Calculated properties

| Crystal | Case | Method | Remark | Core-level Hf 4f7/2 binding-energy shift (relative to the substrate's own line) [eV] |
|---|---|---|---|---|
| hydroxylated monoclinic HfO2(001), with 7.6 bridging OH per nm² | surface Hf atom (bonded to 7 O; 1.5 Å below the surface's top heavy atom; one of 4 alike) | PBEsol ΔSCF on r²SCAN+rVV10 geometries | its lab check passed, but had no case like this; less sure for a transition metal in a compound | 0.15 |